Task: estimate the r2SCAN meta-GGA result for Au₂ZnIn in P4mm, tetragonal.
Answer: occupation n_5p per In atom 2.5 and centroid of the occupied In 5p PDOS (EF = 0) -4.07 eV

Task: estimate the r2SCAN meta-GGA result for BaRh₂Zn₃ in P6/mmm, hexagonal.
Answer: occupation n_5p per Ba atom 6.0, centroid of the occupied Ba 5p PDOS (EF = 0) -13.61 eV, occupation n_4d per Rh atom 8.9, centroid of the occupied Rh 4d PDOS (EF = 0) -1.87 eV, occupation n_3d per Zn atom 10 and centroid of the occupied Zn 3d PDOS (EF = 0) -7.10 eV

Q: What does r²SCAN+rVV10 give for C₃₀H₂₄N₁₀O₂ in P-1, triclinic?
A: The occupation n_2p per C atom is 2.6, the barycentre of the filled part of the C 2p band referenced to the valence band edge Ev is -5.64 eV, the occupation n_1s per H atom is 0.6, the barycentre of the filled part of the H 1s band referenced to the valence band edge Ev is -6.82 eV, the occupation n_2p per O atom is 4.7 and the barycentre of the filled part of the O 2p band referenced to the valence band edge Ev is -5.05 eV.

Task: estimate the r2SCAN meta-GGA result for Ba3Y2MoO9 in Immm.
Answer: occupation n_2p per O atom 5.0 and barycentre of the filled part of the O 2p band referenced to the valence band edge Ev -2.23 eV